DFT results

gas-phase reaction AsH2(NEtMe) → AsH2 + NEtMe | ωB97M-V//PBE0-D3(BJ) in PySCF (remark: not checked against measurements) | DH_298 (bond dissociation enthalpy): 224.2 kJ mol⁻¹
one strontium atom on an unsupported, defect-free monolayer of InSe | r²SCAN+rVV10 (remark: this method missed its lab check; may not be converged; a lower state that displaces an atom of the sheet isn't counted) | binding energy at the global-minimum site with respect to the free atom, positive if bound: 1.46 eV | adsorption energy at the most stable site relative to bulk Sr, negative if more stable than the bulk: 0.52 eV
hydroxylated m-ZrO₂(-111) slab carrying 4.5 bridging OH per nm², (dimethylamino)trimethylsilane adsorbed, 1.33 nm² cell, gas at 10 Pa | transition-state theory on r²SCAN+rVV10 (remark: not checked against measurements; includes a rearrangement of the surface) | log10(equilibrium coverage) of the molecularly adsorbed species at 250 °C, as a fraction of sites and with reactions neglected: -5.1
•N=Si2 center near the Si₃N₄ interface with polar GaN surfaces, 5.5 Å into the amorphous Si3N4 from interface 1, the Ga face, (0001), of GaN against Si3N4, total charge 0, reaction: N• + H2 → N-H + H | HISS (remark: one path at one site in one model; an end point may not be fully relaxed; not checked against measurements) | energy change from the isolated neutral dangling bond and gaseous H₂ to the initial state: 1.08 eV | reaction energy from isolated reactants to isolated products: -0.37 eV
a free-standing (001) film of 6 cation layers cut from polar orthorhombic (Pca21) HfO2, polar axis c, at -1.5% biaxial strain, with 1 × (OH⁻ added on the positive face and H⁺ added on the negative face) per 25 Å² cell | r²SCAN+rVV10 (remark: not checked against measurements; sensitive to the arrangement of H; the k-mesh can miss a band edge) | electron affinity from the bulk CBM at the positive polar surface: 1.89 eV | electron affinity from the bulk CBM at the negative polar surface: 2.22 eV
Σ29 (730)[001] symmetric tilt grain boundary in rock-salt TiN | DFT-PBEsol (remark: not checked against measurements) | ideal work of separation: 2.14 J m⁻²
cubic STO, Alᵢ center, with the pure elements as reservoirs | rev-vdW-DF2 with HSE06 band edges (remark: a lower state may be missing; not checked against measurements) | midgap formation energy: -0.94 eV | most stable charge state with the Fermi level at midgap: 3 e
gas-phase reaction CHF3 → CF2 + HF | r²SCAN-D4//PBE0-D3(BJ) (remark: the same calculation in ωB97M-V missed its lab check on main-group barriers) | single-step activation enthalpy at 298 K: 277.9 kJ mol⁻¹
F on O's site in amorphous In-Ga-Zn oxide (In:Ga:Zn = 5:1:6), at an O site originally bonded to Zn at 1.91 Å, Zn at 1.93 Å, Zn at 1.94 Å, Zn at 1.98 Å | DFT-HSE06 (remark: a learned potential made the glass; not checked against measurements; one site in one model; in a larger cell the conduction band may take its electrons) | (+/-) transition level below the conduction band: -0.56 eV
isolated B⁰–Mn⁰ atom pair, lowest electronic state found, head-on collision, by centre-of-mass energy | scalar-relativistic ωB97M-V (remark: not checked against measurements) | minimum approach distance at an energy of 1 eV: 1.402 Å | minimum approach distance at an energy of 3 eV: 1.272 Å | minimum approach distance at an energy of 10 eV: 1.089 Å | minimum approach distance at an energy of 30 eV: 0.899 Å | minimum approach distance at an energy of 100 eV: 0.685 Å | minimum approach distance at an energy of 300 eV: 0.4977 Å
dissociative attachment of an electron to an isolated Ca(C3H5) molecule to give the allyl anion and atomic calcium | r²SCAN-D4//ωB97X-D3(BJ) (remark: not checked against measurements) | minimum energy thermochemically required for the reaction at 0 K: 1.48 eV
H at an interstitial site in amorphous In-Ga-Zn oxide (In:Ga:Zn = 2:2:1 at. ratio), 168-atom sample no. 3 | DD-PBE0 + transition-state theory with r²SCAN prefactors (remark: a learned potential made the glass; the activation energy is too high, to judge by measurements) | log₁₀(D / cm² s⁻¹) at 300 °C for EF = E_CBM, including trapping at q = -1: -12.7 | log₁₀(D / cm² s⁻¹) at 400 °C for EF = E_CBM, including trapping at q = -1: -11.1
AlF2I adsorbed on Al/Rh-terminated RhAl(110) | rev-vdW-DF2 (remark: this method missed its lab check on binding energies; a pose with a barely broken bond is lower; some starts fell apart, so it may be short-lived) | Gibbs adsorption energy within the harmonic approximation at 200 °C and 10 Pa: -0.66 eV | Gibbs adsorption energy within the harmonic approximation at 300 °C and 10 Pa: -0.38 eV | Gibbs adsorption energy within the harmonic approximation at 400 °C and 10 Pa: -0.11 eV
Zr (zirconium) (P6₃/mmc, No. 194), dissolved Si | optB86b-vdW on r²SCAN geometries (remark: the same calculation in r2SCAN missed its lab check on differences between solutes) | Q_vac (equilibrium, from the most stable site): 3.25 eV
non-crystalline InGaZnO₄ formed by cooling at 3 kelvin per picosecond, Ga atom (bonded to 4 O at 1.84 to 1.93 Å) (the higher in coupling of 2 such), defect-free, quenched sample 4 | HSE06 on r²SCAN geometries (remark: such values missed their lab check; a learned potential made the glass) | ⁷¹Ga quadrupole coupling C_Q (eQV_zz/h): 14.0 MHz
Zn on B's site beside a vacancy of N in free-standing monolayer h-BN | DFT-HSE06 (remark: such values missed their lab check) | (+/0) donor level above the valence band: -0.49 eV | (+1/0) charge transition level relative to the vacuum level: -7.05 eV | acceptor ionization energy (0/-): 4.82 eV | (0/-1) charge transition level relative to the vacuum level: -1.75 eV
the gas-phase reaction Zn(tBu)Cl → ZnHCl + Me2C=CH2 | PBE0-D3(BJ) (remark: not checked against measurements) | single-step enthalpy barrier at 298 K: 215.2 kJ mol⁻¹ | STS − S_reactants at 298 K and 1 bar, single step: 9 J/(mol K)
otherwise Cl-covered Ge(001)-2×1, reaction SiH2(g) → SiH2* (addition to dangling bonds; the Si atom bridges the two sites) at the two atoms of one dimer (bare Ge and bare Ge), 2.56 nm² cell | HSE06-D3(BJ)//r²SCAN+rVV10 (remark: not checked against measurements; a structure isn't fully relaxed) | reaction energy from separated reactants to product: -3.34 eV
polar dissociation of an isolated Fe(PF₃)₃ molecule to Fe(PF₃)₂⁺ and PF₃⁻ by electron impact | r²SCAN-D4//ωB97X-D3(BJ) (remark: not checked against measurements) | minimum energy thermochemically required for the reaction at 0 K: 8.72 eV
[In(C₄H₄O₆)(OH)(H₂O)₂] in water, octahedral, singlet, ligand bound by 1 alcohol OH and 2 carboxyl O, protonated at alcohol O and coordinated alcohol O; ligand, in any protonation state: L-tartrate | B3LYP-D4/C-PCM with 12 explicit outer waters | ⟨r(In–O_carboxyl)⟩: 2.214 Å | mean bond length from In to the ligand's alcohol OH: 2.223 Å | mean bond length ⟨In–OH⟩: 2.092 Å | mean In–O(aqua) distance: 2.207 Å | no. of H-bonds donated to outer H₂O: 5 | no. of H-bonds accepted from outer H₂O: 4
TiSi₂ (titanium disilicide) (Fddd, No. 70), free-standing 0.95 nm diameter [010] nanowire, with a the shortest axis and c the longest, 42 atoms per repeat, as Ti14Si28, 300 K, current along the wire | PBEsol on rescaled r²SCAN geometries (remark: not checked against measurements; partly reconstructed from the ideal cut) | ballistic Landauer conductance: 3.64 G₀ | ballistic Landauer conductance per cross-sectional area G/A: 0.398 ×10¹⁵ S/m² | ballistic conductance per unit area normalised by its bulk value: 0.667 | conductivity normalised by its bulk value at the same constant τ: 0.253
splitting of chemisorbed HN(CH₃)₂ into adsorbed N(CH₃)₂ and a hydrogen adatom on Si-terminated NbSi₂(10-12) | RPBE//rev-vdW-DF2 | activation energy (Ea) relative to the adsorbed reactant state: 1.10 eV | energy of the activated complex relative to the reactant in the gas phase: 0.63 eV
amorphous In-Ga-Zn oxide (In:Ga:Zn = 1:2:1), Ga atom (bonded to 4 O; to 5 O without the defect; 2.62 Å from the defect) at an O vacancy (charge 0; the missing O was bonded to 3 Ga; nearest metals Ga at 1.5 Å, Ga at 1.7 Å, Ga at 2.6 Å, Ga at 3.4 Å and Zn at 3.4 Å) | LAK on r²SCAN geometries (remark: such values missed their lab check; a learned potential made the glass) | ⁷¹Ga quadrupole coupling C_Q (eQV_zz/h): -13.7 MHz
amorphous indium gallium zinc oxide with an atomic ratio of In:Ga:Zn = 2:1:1, In atom (bonded to 7 O; to 6 O without the defect; 3.56 Å from the defect) at an O vacancy holding one H (charge -1; as H on metal; the missing O was bonded to 3 In and 1 Ga; nearest metals In at 1.8 Å, In at 2.4 Å, Ga at 2.6 Å, In at 3.5 Å and In at 3.6 Å) | HSE06 on r²SCAN geometries (remark: such values missed their lab check, which had only other elements; a learned potential made the glass; it may ionize in a larger cell; metals trap two of the electrons, and in HSE06 such forms are almost never as stable as charge +1; includes a lasting rearrangement of the glass) | ¹¹⁵In quadrupolar coupling constant C_Q: 107 MHz